Calculated properties

| formula | symmetry | functional | birefringence | refractive index |
|---|---|---|---|---|
| MoMg$_3$N$_4$ | Pmn2$_1$ | r2SCAN, of the electrons alone, at long wavelengths | 0.081 | 2.209 |